At the PBEsol level, Cs1 Cu1 I3 [C2221] shows a heat of formation of -0.9 eV/atom.
At the LDA level, N2 Nb1 Ta1 [Pmm2] shows a heat of formation of -1.8 eV/atom.
At the PBE level, C2 W1 [P63/mmc] (remark: doubtful: it includes the strain energy of another functional's geometry) shows a heat of formation of 1.2 eV/atom.
At the r2SCAN+D3(BJ) level, Mg1 O6 Sn5 [P4mm] shows a heat of formation of -1.6 eV/atom.
According to PBEsol, Co8 N1 P1 [P-42m] has a heat of formation of 0.2 eV/atom.
At the PBE level, Ga1 In1 O5 Zn2 [P63/mmc] shows a heat of formation of -1.6 eV/atom.
At the PET-OMAD-S (machine-learned potential) level, Au2 Bi1 Ca4 Pb1 [R-3m] shows a heat of formation of -0.7 eV/atom.
At the PBEsol level, Fe4 Nb1 Y1 [F-43m] shows a heat of formation of -0.1 eV/atom.
At the PBE level, Co8 Mo1 Nb1 Ta2 [P3m1] shows a heat of formation of -0.1 eV/atom.
According to SCAN, Mn2 S1 Se1 [P3m1] (remark: doubtful: it includes the strain energy of another functional's geometry) has a heat of formation of -0.9 eV/atom.
At the PET-MAD-S 1.6 (machine-learned potential) level, C1 Hf1 N2 Ti2 [C2/c] shows a heat of formation of -1.7 eV/atom.
According to LDA, La2 O9 Sc3 Y1 [P3m1] (remark: doubtful: it includes the strain energy of another functional's geometry) has a heat of formation of -3.7 eV/atom.
According to optB88-vdW, Al1 Ga1 In2 O6 [R3] (remark: doubtful: it includes the strain energy of another functional's geometry) has a heat of formation of -2.1 eV/atom.
According to PBE, Fe1 Ni1 O2 [Fd-3m] (remark: not the ground state) has a heat of formation of -0.6 eV/atom.
According to PBEsol, C1 Ge3 Si2 [P3m1] has a heat of formation of 0.4 eV/atom.
According to TPSS, O6 Pb1 Sn2 Sr1 [P4/mmm] (remark: doubtful: it includes the strain energy of another functional's geometry) has a heat of formation of -1.9 eV/atom.
At the r²SCAN level, Hf1 Se4 Sn1 [Imma] shows a heat of formation of -0.9 eV/atom.
According to PBE, GeH4 [Cmcm] (remark: doubtful: it includes the strain energy of another functional's geometry) has a heat of formation of 0.3 eV/atom.
At the revTPSS level, Sr3HfTi2O9 [P4/mmm] (remark: doubtful: it includes the strain energy of another functional's geometry) shows a heat of formation of -3.2 eV/atom.
According to PET-OMAD-S (machine-learned potential), Hf2TiCN2 [P3m1] has a heat of formation of -1.7 eV/atom.
At the rev-vdW-DF2 level, CdI2-type FeBr2 [P-3m1] shows a heat of formation of -0.6 eV/atom. In experiments on it, the formation enthalpy is -248.95 kJ/mol (298.15 K).
According to PBE, Mo1 N2 Ti1 [P-6m2] (remark: doubtful: it includes the strain energy of another functional's geometry) has a heat of formation of -0.9 eV/atom.
According to SevenNet-l3i5 (machine-learned potential), Sr2ZrTiO6 [Pmna] has a heat of formation of -3.2 eV/atom.
According to PBEsol+D3(BJ), Li3SbO4 [P-43m] has a heat of formation of -1.4 eV/atom.